PBEsol ΔSCF on r²SCAN+rVV10 geometries run on clean InP(110) surface, C atom (in C2H6N; bonded to 3 H and N; one of 2 alike) of the adsorbed product of the step Hf(NMe2)4 → Hf(NMe2)3* + NMe2*, surface concentration Γ = 0.68 nm⁻² (remark: not checked against measurements; the product may have lower forms) finished: core-level C 1s binding-energy shift (relative to C bonded to 3 H and N in gaseous Hf(NMe2)4) = -1.37 eV
r²SCAN+rVV10 run on amorphous hydrogenated silicon-rich nitride (SiN:H) with 13 atomic percent hydrogen (simulation cell Si52N56H16), reaction Si-Si + HF → Si-F + H-Si of one molecule with one Si-Si bond, lowest-lying among such bonds considered (remark: this method missed its lab check on reaction energies; the glass is a bond-switching model) finished: reaction energy (from the free gas and the empty glass, negative if favourable) = -1.79 eV
PBEsol on r²SCAN+rVV10 geometries run on anatase TiO2 co-doped with 1 Y on Ti and 1 Cl on O sites per 8 formula units, lowest-energy ordering found, mechanically free, monoclinic Cm, ideal anatase axes chosen so that a ≤ b (remark: not checked against measurements; functionals give different space groups) finished: mean Born effective charge of Ti along a = 5.83 e, mean Born effective charge of Ti along b = 5.85 e, mean Born effective charge of Ti along c = 5.52 e, mean Born effective charge of Y along a = 3.75 e, mean Born effective charge of Y along b = 4.46 e, mean Born effective charge of Y along c = 4.28 e
PBE0-D3(BJ)//ωB97X-D3(BJ) run on gas-phase dissociation Si(NEt2)(OMe)3 → Si(NEt2)(OMe)2 + OCH3 (remark: not checked against measurements) finished: bond dissociation energy at 0 K = 4.95 eV
ωB97M-V//r²SCAN+rVV10 run on a-Al2O3 with an OH site density of 7.2 sites/nm², reaction HexSH → C6H13S* + H* (by S-H scission; HexSH = hexanethiol), cell footprint 1.11 nm² (remark: not checked against measurements; one patch of a glass that a learned potential made; the slab has a lower form) finished: reaction energy (from the separated reactants to the adsorbed products) = -0.84 eV
HISS run on O vacancy near the interface in Hf0.5Zr0.5O2/SiO2/Si(001), 4.7 Å into the amorphous Hf0.5Zr0.5O2 from interface 3, the second interface of SiO2 with Hf0.5Zr0.5O2, at a site bonded to 2 Hf + 1 Zr (remark: one site in one model; one charge is only metastable; the glass itself may hold the carrier; includes a wider rearrangement of the stack; not converged with the cell's size; a lower structure may be missing; the same calculation in HSE06 missed its lab check) finished: transition level above valence band of Si (+2/+1) = 1.48 eV
a mean-field microkinetic model on r²SCAN+rVV10//rev-vdW-DF2 (worse than guessing on published processes) run on thermal ALD of Rh on Rh(111) from Rh(EtCp)(chd), then HCOOH, doses: 10 Pa for 2 s then 100 Pa for 10 s, with 5 s purges, chd: 1,3-cyclohexadiene (remark: this model missed its lab check; the model has no sink for the precursor's carbon, so any that stays limits growth; the slab's lower magnetic state isn't used; no growth of Rh, with solid C favoured; that may be false, as this functional puts deposition too far uphill) finished: net Rh growth per cycle (100 °C) = 0.00 atoms/nm², net Rh growth per cycle (200 °C) = 0.00 atoms/nm², net Rh growth per cycle (300 °C) = 0.00 atoms/nm², net Rh growth per cycle (400 °C) = 0.00 atoms/nm²
RPBE on rescaled PBEsol geometries run on cobalt monoaluminide (Pm-3m), unsupported Ø 1.27 nm nanowire with [100] axial orientation, made, 32-atom Al16Co16 repeat unit, axial transport at 300 K (remark: not checked against measurements) finished: ballistic conductance (Fermi level shifted by -0.2 eV) = 10.9 G₀, ballistic conductance (Fermi level shifted by -0.1 eV) = 10.3 G₀, ballistic conductance (Fermi level shifted by +0.1 eV) = 10.7 G₀, ballistic conductance (Fermi level shifted by +0.2 eV) = 11.7 G₀
DFT (r2SCAN) run on elemental ruthenium (P63/mmc), [2-1-10] compression with full transverse and shear relaxation (remark: past the first instability in r2SCAN) finished: transverse strain (along [0001], at 14% compressive strain) = 4.1 %, transverse strain (along [0001], at 15.3% compressive strain) = 5.1 %, transverse strain (along [0001], at 16% compressive strain) = 5.8 %, transverse strain (along [0001], at 16.2% compressive strain) = 6.1 %, transverse strain (along [0001], at 16.5% compressive strain) = 6.5 %, transverse strain (along [0001], at 17% compressive strain) = 7.1 %
PBEsol (partly with r²SCAN force constants) + T-matrix and Boltzmann transport run on IGZO (R3m), Be(Zn) center, ordered structure, neutral defects, concentration 1 × 10²⁰ cm⁻³, directionally averaged (remark: the same calculation in r2SCAN missed its lab check; the real, disordered material conducts heat much less well) finished: lattice thermal conductivity at 300 K (free paths limited by boundaries to 20 nm) = 4.94 W/(m K), lattice thermal conductivity at 300 K (free paths limited by boundaries to 100 nm) = 8.63 W/(m K), lattice thermal conductivity at 300 K (free paths limited by boundaries to 1000 nm) = 14.8 W/(m K)
DFT (r2SCAN) run on titanium(IV) carbide (Fm-3m), decohesion between adjacent (111) planes, interlayer spacing 1.25 Å at the cut, C termination on one face and Ti on the other finished: density of broken bonds = 37.0 per nm², longitudinal elastic stiffness along the plane's normal = 515 GPa
hybrid DFT (HSE06) run on SiO2/Si(001) structure after nitridation, Si atom (bonded to 4 Si at 2.35 to 2.36 Å; 8.7 Å into the Si from the interface) in a stack (remark: one small model of the interface) finished: intrinsic-atomic-orbital (IAO) charge of Si (ground state) = 0.00 e
PBE0-D3(BJ) run on gas-phase reaction GaH3 + H2O → GaH2(OH) + H2 finished: magnitude of the transition state's imaginary frequency = 1264 cm-1, O-H distance in the transition state (breaking bond) = 1.313 Å, Ga-H distance in the transition state (breaking bond) = 1.823 Å, H-H distance in the transition state (forming bond) = 0.990 Å, Ga-O distance in the transition state (forming bond) = 1.967 Å
DFT (r2SCAN) run on (0001)-oriented carborundum surface (P63mc), 4H polytype, 20.1 Å slab, relaxed in the 1×1 cell, cut between atomic planes 1.89 Å apart, with Si outermost on one side and C on the other, on the side cut with C outermost, for the C atom 2.37 Å below the outermost atom (remark: may depend on the slab's thickness) finished: outward displacement from the bulk site = -0.01 Å, lateral displacement from the bulk site = 0.00 Å, Bader charge = -2.68 e, shortest C-Si distance = 1.879 Å, atomic magnetic moment = 0.10 μB
r²SCAN on r²SCAN+rVV10 geometries run on isolated slab with 8 metal-atom layers built from bulk ferroelectric Pca21 HfO2 in the (011) orientation, polar axis: c, positive face: 1 × (O → N) per cell, negative face: 1 × (O → F) per cell, cell area: 37 Å² (remark: not checked against measurements) finished: surface energy (mean of both faces, relative to the crystal and free HF and NH3 and H2O at 0 K) = 1.87 J/m2, energy relative to the bulk monoclinic (P21/c) phase and free HF and NH3 and H2O at 0 K = 604.7 meV per cation, energy of the crystal that it was cut from relative to the bulk monoclinic (P21/c) phase = 61.7 meV per cation, vacuum level at the polarization's positive face minus that at its negative face = -0.18 eV
ωB97M-V without VV10//ωB97X-D3(BJ) run on gaseous La(OH)3, name: trihydroxolanthanum (remark: not checked against measurements) finished: mean static electronic polarizability = 8.17 Å³